{"compound": "BaTlO6I", "space_group": "P312", "system": "oxygen-site fluorine, 1 in 18", "method": "MN15", "computed largest gap near EF [eV]": 3.138, "computed energy gap between occupied and unoccupied states [eV]": 3.138, "net magnetic moment of the simulation cell (spin only) [Bohr magnetons]": 1, "maximum atom-resolved spin moment [Bohr magnetons]": 0.229}